r2SCAN shifted to the HSE06 gap predicts that B5IMg8N10 in Imma has a zero-frequency electronic refractive index of 1.81, an electronic part of the relative permittivity (εel) of 3.26, a refractive index at 589 nm of 1.84, a birefringence in the long-wavelength limit of 0.243, a birefringence at 589 nm of 0.259 and an Abbe number of 34.

r²SCAN gives GeK2O6U in P42/m a principal EFG component Vzz at the U site of 83.1 ×10²¹ V/m², a ηQ(U) of 0.56, a principal EFG component Vzz at the Ge site of 3.25 ×10²¹ V/m², a ηQ(Ge) of 0.00, an abs(CQ) for Ge of 15.4 MHz and a highest zero-field quadrupole resonance frequency of the Ge nuclei of 2.57 MHz.

r2SCAN+U predicts that cubic Mn7O12Pb has a size of the spin moment per manganese atom with spin-orbit interaction included of 3.41 μ_B and a net μ_spin (SOC) of 26.99 μB per formula unit.

r²SCAN predicts that BaPt9Sc2 in R-3m has a principal EFG component Vzz at the Ba site of 10.4 ×10²¹ V/m², a ηQ(Ba) of 0.00, an abs(CQ) for Ba of 59.3 MHz, a highest zero-field quadrupole resonance frequency of the Ba nuclei of 29.7 MHz, a principal EFG component Vzz at the Sc site of -0.07 ×10²¹ V/m² and a ηQ(Sc) of 0.00.

r2SCAN+rVV10 gives LaGeBi in Cmcm a Re(ε) at 633 nm of 2.6 and an ε2 at 633 nm of 14.

r²SCAN gives Al5As3S3 in Pmm2 a 3p orbital population per Al atom (occupied states) of 1.7, a 4s orbital population per As atom (occupied states) of 1.4, an As 4s-band center vs. VBM (occupied states) of -10.85 eV, a 4p orbital population per As atom (occupied states) of 3.9, an As 4p-band center vs. VBM (occupied states) of -2.59 eV and a 3p orbital population per S atom (occupied states) of 4.7.

r²SCAN predicts that Sr2Ag6Sn in P-3m1 has a hyperbolic spectral bandwidth Δ(ħω) of 0.00 eV and a mean ε2 over 800–2500 nm (interband only, no Drude term) of 45.

r2SCAN+U gives Al8Fe3Mg9O48Si12 in P1 a 2p orbital population per O atom (occupied states) of 5.2 and an O 2p-band center vs. VBM (occupied states) of -4.23 eV.

r²SCAN gives ErO7P2Rb in P21/c an energy separation ΔE to the next valence band of 0.00 eV.

r2SCAN+rVV10 gives CdCs2Se4Si in Fddd a principal EFG component Vzz at the Cs site of 9.02 ×10²¹ V/m², a ηQ(Cs) of 0.42, an abs(CQ) for Cs of 0.748 MHz, a highest zero-field quadrupole resonance frequency of the Cs nuclei of 0.157 MHz, a principal EFG component Vzz at the Cd site of -4.59 ×10²¹ V/m² and a ηQ(Cd) of 0.16.

r²SCAN gives F2Li5PSe4 in Amm2 a distance to the convex hull of 70 meV/atom, a cohesive energy of the solid of 3.52 eV per atom and a ρ_calc of 3.15 g cm⁻³.

r²SCAN gives Re3S6Tl2 in C2/c a ⟨V_Bader⟩(Tl) of 28.8 Å³, a ⟨V_Bader⟩(Re) of 13.4 Å³ and a ⟨V_Bader⟩(S) of 24.2 Å³.

r²SCAN predicts that colusite-type Cu13S16Sb3Ti has a ⟨V_Bader⟩(Cu) of 13.6 Å³, a ⟨V_Bader⟩(Ti) of 9.3 Å³, a ⟨V_Bader⟩(Sb) of 20.1 Å³ and a ⟨V_Bader⟩(S) of 23.3 Å³.

HSE06 predicts that Br6Fr2Mn in Fm-3m has a calculated bandgap of 1.31 eV.

r²SCAN predicts that Al4CaTa2 in I4/mmm has a Re(ε) at 633 nm of 2.5 and an ε2 at 633 nm of 16.

r²SCAN predicts that MoNi9Si2 in P4/mmm has a mean net atomic charge of Mo from Bader analysis of 0.77 e, a mean net atomic charge of Ni from Bader analysis of -0.17 e and a mean net atomic charge of Si from Bader analysis of 0.38 e.